DFT results

DFT (r2SCAN) predicts that Ti2Fe2CoRhAl2 (P-4m2, No. 115) has a gap slope with pressure of 0.3 meV/GPa, a calculated gap slope with log volume of -0.06 eV, a calculated least direct gap slope with log volume of -0.11 eV and a hydrostatic bulk modulus of 209 GPa.
DFT (r2SCAN) gives Ag4TeO5 (I4/m, No. 87) a gap slope with pressure of -20.8 meV/GPa, a calculated gap slope with log volume of 1.80 eV, a calculated least direct gap slope with log volume of 0.48 eV and a hydrostatic bulk modulus of 86.4 GPa.
r²SCAN+U predicts that manganese vanadium oxide (Mn2V3O8) (C2/m, No. 12) has a gap slope with pressure of -19.4 meV/GPa, a calculated gap slope with log volume of 2.86 eV, a calculated least direct gap slope with log volume of 2.80 eV, a log moment slope with log volume of 0.24 and a hydrostatic bulk modulus of 147 GPa.
DFT (r2SCAN) predicts that Li6Zn3(BO3)4 (P-1) has a gap slope with pressure of 56.8 meV/GPa, a calculated gap slope with log volume of -4.16 eV, a calculated least direct gap slope with log volume of -4.21 eV and a hydrostatic bulk modulus of 73.1 GPa.
DFT (r2SCAN) predicts that sodium lithium antimonide (NaLi2Sb) (Fm-3m, No. 225) has a gap slope with pressure of 18.0 meV/GPa, a calculated gap slope with log volume of -0.56 eV, a calculated least direct gap slope with log volume of -5.90 eV and a hydrostatic bulk modulus of 30.9 GPa.
As measured, WS2 (P63/mmc) has a bulk modulus of 61 GPa. r²SCAN+rVV10 predicts that tungstenite (WS2) (P63/mmc, No. 194) has a gap slope with pressure of -96.0 meV/GPa, a calculated gap slope with log volume of 3.98 eV, a calculated least direct gap slope with log volume of -0.70 eV and a hydrostatic bulk modulus of 41.5 GPa.
DFT (r2SCAN) predicts that Gd3(BO3)S3 (P-1) has a gap slope with pressure of -18.8 meV/GPa, a calculated gap slope with log volume of 1.83 eV, a calculated least direct gap slope with log volume of 1.76 eV, a log moment slope with log volume of 0.01 and a hydrostatic bulk modulus of 97.5 GPa.
DFT (r2SCAN) predicts that Ag4SiSe4 (Cm) has a gap slope with pressure of 14.3 meV/GPa, a calculated gap slope with log volume of -0.63 eV and a hydrostatic bulk modulus of 43.9 GPa.
r²SCAN+U gives zinc iron iridium oxide (ZnFeIrO6) (P-31c, No. 163) a gap slope with pressure of -5.8 meV/GPa, a calculated gap slope with log volume of 0.75 eV, a calculated least direct gap slope with log volume of 0.75 eV, a log moment slope with log volume of 0.31 and a hydrostatic bulk modulus of 131 GPa.
DFT (r2SCAN) predicts that weberite-type Ag2ZnAlF7 has a gap slope with pressure of -19.8 meV/GPa, a calculated gap slope with log volume of 1.72 eV, a calculated least direct gap slope with log volume of 1.67 eV and a hydrostatic bulk modulus of 87.0 GPa.
DFT (r2SCAN) predicts that ordered CaMgGe0.5Si0.5 (P4mm, No. 99) has a gap slope with pressure of -27.3 meV/GPa, a calculated gap slope with log volume of 1.39 eV, a calculated least direct gap slope with log volume of 0.92 eV and a hydrostatic bulk modulus of 50.9 GPa.
r²SCAN+rVV10 predicts that SbP2O6F2 (P-3, No. 147) has a gap slope with pressure of 1.2 meV/GPa, a calculated gap slope with log volume of -0.03 eV, a calculated least direct gap slope with log volume of -0.05 eV, a log moment slope with log volume of 0.08 and a hydrostatic bulk modulus of 25.6 GPa.
r²SCAN+rVV10 predicts that C4H20B20Te4 (P-1, No. 2) has a gap slope with pressure of -98.9 meV/GPa, a calculated gap slope with log volume of 1.10 eV, a calculated least direct gap slope with log volume of 1.11 eV and a hydrostatic bulk modulus of 11.1 GPa.
r²SCAN+rVV10 predicts that Ba5CrN5 (C2/m) has a gap slope with pressure of 1.6 meV/GPa, a calculated gap slope with log volume of -0.06 eV, a calculated least direct gap slope with log volume of -0.07 eV and a hydrostatic bulk modulus of 35.8 GPa.
r²SCAN+rVV10 predicts that Ba2YAlSe5 (P-1) has a gap slope with pressure of -79.9 meV/GPa, a calculated gap slope with log volume of 3.02 eV, a calculated least direct gap slope with log volume of 2.55 eV and a hydrostatic bulk modulus of 37.8 GPa.
DFT (r2SCAN) gives thenardite-type Ag2SO4 a gap slope with pressure of 7.3 meV/GPa, a calculated gap slope with log volume of -0.47 eV, a calculated least direct gap slope with log volume of -0.65 eV and a hydrostatic bulk modulus of 64.7 GPa.
DFT (r2SCAN) gives ZrSb4O12 (I4/mmm, No. 139) a gap slope with pressure of 57.5 meV/GPa, a calculated gap slope with log volume of -9.38 eV, a calculated least direct gap slope with log volume of -10.1 eV and a hydrostatic bulk modulus of 163 GPa.
DFT (r2SCAN) predicts that BaTaSbO6 (P-31c) has a gap slope with pressure of 20.1 meV/GPa, a calculated gap slope with log volume of -1.68 eV, a calculated least direct gap slope with log volume of -1.68 eV and a hydrostatic bulk modulus of 83.6 GPa.
r²SCAN+rVV10 gives InSb3Te6 (P21/m, No. 11) a gap slope with pressure of -4.2 meV/GPa, a calculated gap slope with log volume of 0.09 eV, a calculated least direct gap slope with log volume of 1.23 eV and a hydrostatic bulk modulus of 22.3 GPa.
r²SCAN+rVV10 gives SnGe2F8 (C2/m, No. 12) a gap slope with pressure of -61.4 meV/GPa, a calculated gap slope with log volume of 1.49 eV, a calculated least direct gap slope with log volume of 1.49 eV and a hydrostatic bulk modulus of 24.2 GPa.
DFT (r2SCAN) predicts that europium tungsten oxide (Eu2W3O12) (C2/c, No. 15) has a gap slope with pressure of 39.1 meV/GPa, a calculated gap slope with log volume of -2.77 eV, a calculated least direct gap slope with log volume of -2.87 eV, a log moment slope with log volume of 0.11 and a hydrostatic bulk modulus of 70.9 GPa.
DFT (r2SCAN) gives Ca2P2O7 (P21/c, No. 14) a gap slope with pressure of 36.5 meV/GPa, a calculated gap slope with log volume of -2.36 eV, a calculated least direct gap slope with log volume of -2.16 eV and a hydrostatic bulk modulus of 64.8 GPa.
r²SCAN+U gives iron vanadium oxide (FeV2O4) (I41/a, No. 88) a gap slope with pressure of -14.8 meV/GPa, a calculated gap slope with log volume of 2.71 eV, a calculated least direct gap slope with log volume of 2.56 eV, a log moment slope with log volume of 0.19 and a hydrostatic bulk modulus of 183 GPa.
DFT (r2SCAN) predicts that Sr2GeO4 (Fddd, No. 70) has a gap slope with pressure of 51.2 meV/GPa, a calculated gap slope with log volume of -4.37 eV, a calculated least direct gap slope with log volume of -4.25 eV and a hydrostatic bulk modulus of 85.3 GPa.